First-principles data

formula & symmetry & case & method & result & measured \\
\hline
zirconium titanate & I-4m2 & +3% biaxial strain in the (001) plane & DFT-PBE & a 4.037 Å; lattice parameter c 9.900 Å; volumetric mass density 4.181 g cm⁻³; avg. NN distance r_NN 2.010 Å; shortest Ti–neighbor distance in the first coordination shell 1.962 Å; maximum first-shell bond length around titanium 2.045 Å & unstrained ZrTiO4 (orthorhombic, Pbcn): density = 5.15 g/cm³ (theoretical density from unit cell) \\
barium titanium tin oxide Ba2TiSnO6 & Fm-3m & at 6 GPa & DFT-PBEsol & a 8.013 Å; volumetric mass density 6.935 g cm⁻³; avg. NN distance r_NN 2.141 Å & - \\